DFT results

KCdPdCl6 [C2, monoclinic] | r2SCAN+rVV10 | atomic volume 27.5 Å^3/atom